Simulation summary

Compound, Space group, Method, Result
ScZr3Sn, P-1, DFT-r2SCAN, C44 31.8 GPa; C55 29.9 GPa; C66 39.9 GPa; C14 2.7 GPa; C15 1.5 GPa; C16 0.7 GPa
Ca2LaIr, Cmcm, r2SCAN+rVV10, C11 79.5 GPa; C12 22.7 GPa; C13 22.9 GPa; C22 40.3 GPa; C23 13.9 GPa; C33 57.9 GPa
Mn2Si, I4/mmm, DFT-r2SCAN, C11 328 GPa; C12 31.7 GPa; C13 50.3 GPa; C33 181 GPa; C44 119 GPa; C66 35.7 GPa
FeCoAs4, P2/m, DFT-r2SCAN, C46 1.6 GPa
NiAu2Sb6, P-31m, r2SCAN+rVV10, C11 134 GPa; C12 57.5 GPa; C13 65.1 GPa; C33 110 GPa; C44 46.1 GPa; C15 -12.5 GPa
LaScCu2Sn2, P-3m1, DFT-r2SCAN, C11 170 GPa; C12 57.5 GPa; C13 44.0 GPa; C33 117 GPa; C44 51.3 GPa; C14 17.4 GPa
silver tetrachlorogallate (AgGaCl4), I-4, r2SCAN+rVV10, C11 16.5 GPa; C12 9.6 GPa; C13 12.6 GPa; C33 17.9 GPa; C44 4.7 GPa; C66 3.4 GPa
AgTiMoO6, P1, DFT-r2SCAN, C45 -2.5 GPa; C46 -1.4 GPa; C56 4.4 GPa
Sc8CO3N4, R-3m, DFT-r2SCAN, C11 405 GPa; C12 98.0 GPa; C13 95.7 GPa; C33 403 GPa; C44 149 GPa; C14 2.3 GPa
In2GeS4, Pnma, DFT-r2SCAN, C11 53.3 GPa; C12 26.3 GPa; C13 31.0 GPa; C22 103 GPa; C23 32.6 GPa; C33 80.9 GPa
Sc2IrAl3, P63/mmc, DFT-r2SCAN, C11 231 GPa; C12 64.0 GPa; C13 77.4 GPa; C33 276 GPa; C44 110 GPa
Pd4PtCu4, I4/mmm, DFT-r2SCAN, C11 280 GPa; C12 115 GPa; C13 161 GPa; C33 211 GPa; C44 83.6 GPa; C66 30.3 GPa
Y3RhPd, P-1, DFT-r2SCAN, C11 117 GPa; C12 65.0 GPa; C13 69.6 GPa; C22 109 GPa; C23 64.4 GPa; C33 99.0 GPa
Sr6Ge2N, P21/c, DFT-r2SCAN, C46 0.3 GPa
La4GeAs2Te, P2/m, r2SCAN+rVV10, C46 19.2 GPa
SrRuIn4, Pmma, DFT-r2SCAN, C44 42.9 GPa; C55 22.1 GPa; C66 46.7 GPa